- amorphous indium gallium zinc oxide (In:Ga:Zn = 4:1:1 in atomic ratio) with interstitial hydrogen, Fermi level at the conduction band edge, relative to ½H₂: HISS (remark: a learned potential made the glass; not checked against measurements) standard deviation over samples of the formation energy at the most stable site, charge +1 0.30 eV, std. dev. over samples of E_form at the lowest-energy site (charge -1, hydride sites only at charge -1) 0.20 eV
- amorphous SiO₂ with 1.4 × 10¹⁴ free OH groups/cm², etch step (*O)3Si(OH) + HCl(g) → (*O)3SiCl + H2O(g) (HCl replacing OH), at the Si atom initially coordinated to four O atoms at 1.62, 1.64, 1.64 and 1.66 Å, breaking the 1.62 Å bond, 1.45 nm² supercell: r2SCAN+rVV10 (remark: one patch of a glass that a learned potential made; one site of one small amorphous model; other bonds change too; the surface is metastable, as it has a lower form) equilibrium length of the product's new Si-Cl bond 2.03 Å
- bare Ge(100), with buckled dimers (p(2×2)), O atom (bonded to C, and to Ge of the surface) of intact adsorbed HCOOH, coverage 0.78 per nm²: PBEsol ΔSCF on r2SCAN+rVV10 geometries (remark: less sure, as electrons probably drifted into a level that the hole pulls down) binding energy Eb of the oxygen 1s level with respect to the vacuum level of the surface without adsorbates (calibrated to one measured line) 537.97 eV
- ZrSi₂ (131) surface [Cmcm], outer planes as cut: Si/Zr/Si2/ZrSi at depths of 0.0/0.1/0.2/0.4 Å, axes: 3.7 × 14.8 × 3.7 Å: r2SCAN+rVV10//rev-vdW-DF2 (remark: not checked against measurements) workfunction 4.35 eV [experiment: ZrSi2 (Cmcm): work function 3.95 eV]
- SiHF₃ surface species on a Mo₃Si(110) slab with silicon termination: rev-vdW-DF2 (remark: this method missed its lab check) energy of adsorption (negative = exothermic) -0.78 eV, E_form (ref. HF(g), SiH₄(g), H₂(g)) -4.69 eV
- Ga₂O₃ (amorphous), Ga atom (bonded to 4 O; 3.67 Å from the defect) at an O vacancy holding one H (charge -1; as H on metal; the missing O was bonded to 4 Ga; nearest metals Ga at 1.2 Å, Ga at 1.5 Å, Ga at 3.2 Å, Ga at 3.4 Å and Ga at 3.4 Å): DFT (r2SCAN) (remark: not checked against measurements; a learned potential made the glass; metals trap two of the electrons, and in HSE06 such forms are almost never as stable as charge +1; without the cell's charged background, about 0.2 eV higher per unit of positive charge; with the core hole its sign may differ) Ga 1s BE shift (initial state only) vs. mean Ga BE of the defect-free film -0.22 eV, ΔEB(Ga 1s, initial state) with respect to the same site in the defect-free cell -0.04 eV
- gaseous CoF2(OH), name: difluoro(hydroxo)cobalt: binary-encounter-Bethe (BEB) theory on Hartree-Fock orbitals with an ωB97M-V threshold (remark: not checked against measurements; Hartree-Fock's electronic state may differ from DFT's) total ionization cross section at an incident electron energy of 200 eV 5.71 Å², total ionization cross section at an incident electron energy of 500 eV 3.90 Å², total ionization cross section at an incident electron energy of 1000 eV 2.53 Å²
- Pt(CH3)2Cp adsorbed on Si-terminated PtSi(011) (axes b < a < c): optB88-vdW//rev-vdW-DF2 (remark: the same calculation in rev-vdW-DF2 missed its lab check) formation energy referenced to solid Pt and gas-phase CH₄ and H₂ 6.04 eV
- hydroxyl-covered monoclinic HfO₂(1̄11) with OH densities of 2.3 nm⁻² (terminal) and 2.3 nm⁻² (bridging), surface O atom (bonded to 3 Hf; 3.2 Å below the surface's top heavy atom; one of 3 alike): PBEsol ΔSCF on r2SCAN+rVV10 geometries (remark: its lab check passed, but had no case like this) O 1s core ionization energy (vacuum-level reference, calibrated using one measured peak) 535.33 eV, O 1s relative binding energy (substrate line set to zero) -0.02 eV
- aqueous Al-N scission with Cl⁻ as the etching species (Al(OH)₂(H₂O)-NHAl(OH)₂(H₂O) cluster for AlN), 3 additional explicit water molecules, 1 M etchant, pathway in which the metal first binds the incoming group: ωB97M-V/SMD//B3LYP-D4 (remark: this method missed its lab check; includes the metal's uptake of water; the metal may hold too few waters; forms with a further bridge, which can be much lower, were left out) Eel(reactant complex) − Eel(separated reactants) -70.8 kJ/mol, electronic energy of the Al–Cl bond-forming first transition state with respect to the separated reactants -66.5 kJ/mol, electronic energy change from separated reactants to the intermediate in which the metal has gained a ligand other than water and the bond is still intact -59.4 kJ/mol, ΔE_elec of the Al–N bond-breaking transition state TS2 vs. separated reactants -14.7 kJ/mol, Eel(product complex) − Eel(separated reactants) -94.0 kJ/mol
- low-density a-InGaZnO₄ model with ρ = 5.53 g·cm⁻³, Zn atom (neighbours O at 1.82, 1.93 and 2.02 Å; nearest metal Zn at 2.54 Å; 3.91 Å from the defect) at an O vacancy holding one H (charge 0; as H on metal; the missing O was bonded to 3 In and 1 Ga; nearest metals Ga at 1.9 Å, In at 2.6 Å, In at 2.6 Å, In at 3.2 Å and Ga at 3.2 Å): DFT (r2SCAN) (remark: a learned potential made the glass; this form is never the stable one in HSE06) s-orbital spin population in the atom's PAW sphere 0.026 electrons, on-site p spin magnetisation within the PAW radius 0.051 electrons, spin-up minus spin-down d occupation in the atom's PAW sphere 0.026 electrons
- thermal ALD of RuSi on Ru/Si-terminated CsCl-type RuSi(110) from Ru(Me-amd)2(CO)2, then SiH2I2, doses: 10 Pa for 2 s then 100 Pa for 10 s, with 5 s purges, Me-amd: N,N'-dimethylacetamidinate: a mean-field microkinetic model on r2SCAN+rVV10//rev-vdW-DF2 (worse than guessing on published processes) (remark: this model missed its lab check; growth from the precursor alone may be false; the model has no sink for the precursor's carbon, so any that stays limits growth; some by-products' volatility is assumed; saturation is unsure, as dense layers rebuild the surface; no growth of RuSi, with solid Si3N4 favoured; that may be false, as this functional puts deposition too far uphill) net Ru loading per cycle at T = 200 °C 0.00 atoms/nm², net Si loading per cycle at T = 200 °C 0.00 atoms/nm²
- the reaction CH* → C* + H* on Ni(111): harmonic transition-state theory on RPBE//rev-vdW-DF2 log10 of the forward rate constant in s⁻¹ at 200 °C -0.7, log10 of the forward rate constant in s⁻¹ at 300 °C 1.8, log10 of the forward rate constant in s⁻¹ at 400 °C 3.5, log10 of the reverse reaction rate per site in s⁻¹ at unit coverages and 300 °C 6.3
- β-Si₃N₄(0001) with 6.0 NH₂/nm² and 6.0 NH/nm², band of the scissor of NH2 bonded to Mo (one mode per cell) at the reacting site after the step N-MoF5* + NH3 → N-MoF4(NH2)* + HF (earlier: MoF6 binds at N-H and loses F as HF; one surface proton had also moved), cell covering 1.5 square nanometres: rev-vdW-DF2 (remark: not checked against measurements; the product may have lower forms) IR intensity per cell with the field normal to the surface 13 km/mol
- gas-phase dissociative electron attachment e⁻ + Ir(C5Me5)(cod) → Ir(cod) + C5Me5⁻, cod: 1,5-cyclooctadiene: ωB97M-V//ωB97X-D3(BJ) (remark: not checked against measurements) 0 K thermochemical threshold energy 3.93 eV
- a polycrystalline CsCl-type IrAl interconnect line with a 1 nm nonconducting liner, trench twice as deep as wide, 295 K, diffuse walls, grain length three times the conductor's width: r2SCAN + a Boltzmann-Landauer line model (remark: not checked against measurements; some of the line model's inputs missed their lab checks; the functionals differ widely on the bulk resistivity; the grain boundaries' resistance may not be converged) resistance per unit length for a 12 nm wide trench 2200 Ω/μm
- Si(111), with one Cl on each top Si atom, after adsorbing 6.9 Cl per nm², removal of one surface atom as SiCl2(g), 1.15 nm² cell: HSE06//r2SCAN+rVV10 (remark: not checked against measurements; a rebuilt layer, which a real surface needn't reach; an upper bound) minimum removal energy over the sites sampled, any ligands coming from the surface 1.36 eV
- Si(001) 2×1 surface with the first layer replaced by Ge, without co-adsorbates, reaction SiHCl* → Si* + HCl(g) (elimination from an adsorbed fragment; the group's Cl leaves with one of its own H atoms) bridging neighbouring atoms of two dimers in one row (Ge and Ge), cell cross-section 2.36 nm² parallel to the surface: r2SCAN+rVV10 (remark: the initial surface has a lower form) ZPE(separated products) − ZPE(initial state) -0.07 eV
- Ru(0001) (clean surface), RuO4 adsorbed on a full inhibitor layer of bis(dimethylamino)dimethylsilane (bound by SiMe2(NMe2)2 → SiC6H17N2* + ½ H2; 1.9 per nm²), cell footprint 1.57 nm²: transition-state theory on r2SCAN+rVV10 (remark: not checked against measurements; the adsorbed precursor is ionized, so this holds only at about one per cell; with estimated vibrations) Arrhenius activation energy of molecular desorption at 250 °C 1.46 eV, log10(A_des / s⁻¹) for molecular desorption at 250 °C 15.4, log10 of the molecular desorption rate constant in s⁻¹ at 150 °C -2.1, log10 of the molecular desorption rate constant in s⁻¹ at 250 °C 1.3, log10 of the molecular desorption rate constant in s⁻¹ at 350 °C 3.5
- polar orthorhombic (Pca21) Hf0.5Zr0.5O2 with W on 6.25% of the cation sites and compensating vacancies on 3.12% of the cation sites, stress-free, one quasi-random Zr15Hf14W2O64 cell: r2SCAN+rVV10 (remark: not checked against measurements) Hill bulk modulus, BH 186 GPa, polycrystalline shear modulus in the Hill approximation 102 GPa
- adsorbate-free W(110) surface, ordered monolayer of the phosphonic acid C10H6F17O3P (R-PO(OH)2 → RPO3* + H2, R = 1H,1H,2H,2H-perfluorodecyl), surface density 2.36 molecules per nm², 1 in each cell: r2SCAN+rVV10 on rev-vdW-DF2 geometries (remark: not checked against measurements) energy change per molecule on reaction of the gas with the uncoated surface (negative if energy is released) -4.19 eV, work function of the unfunctionalized surface 5.01 eV
- gaseous Zn(Me-amd), name: (N,N'-dimethylacetamidinato)zinc: binary-encounter-Bethe (BEB) theory on Hartree-Fock orbitals with an ωB97M-V threshold (remark: not checked against measurements) total ionization cross section at an incident electron energy of 8 eV 0.284 Å², total ionization cross section at an incident electron energy of 10 eV 0.967 Å², total ionization cross section at an incident electron energy of 12 eV 1.69 Å², total ionization cross section at an incident electron energy of 15 eV 3.13 Å², total ionization cross section at an incident electron energy of 20 eV 6.37 Å², total ionization cross section at an incident electron energy of 30 eV 11.4 Å²
- amorphous oxide with a metal composition of In:Ga:Zn = 3:1:2, In atom (bonded to 6 O; to 5 O without the defect; 3.88 Å from the defect) at interstitial H (charge -1; as H on metal; nearest metals In at 1.8 Å, In at 2.0 Å, In at 2.8 Å, In at 3.0 Å and In at 3.4 Å): DFT (r2SCAN) (remark: such values missed their lab check, which had only other elements; a learned potential made the glass; usually not the lowest form at this charge; includes a lasting rearrangement of the glass) QCC C_Q for In-115 403 MHz, EFG asymmetry parameter η 0.25
- amorphous ternary oxide containing gallium and zinc in a mole ratio of 5 to 1, Ga atom (bonded to 4 O; 2.97 Å from the defect) at interstitial H (charge -1; as a hydroxyl; nearest metals Ga at 2.3 Å, Zn at 2.8 Å, Ga at 3.0 Å, Ga at 3.1 Å and Ga at 3.1 Å): HSE06 on r2SCAN geometries (remark: such values missed their lab check; a learned potential made the glass; metals trap two of the electrons, and in HSE06 such forms are almost never as stable as charge +1; the sign means little, as η is near 1) nuclear quadrupole coupling constant C_Q of ⁷¹Ga -17.4 MHz